Simulation summary

clausthalite (lead(II) selenide), Sb substituting for Se
functional: r²SCAN+rVV10
Bader charge of the Sb atom (defect charge -1): -0.75 e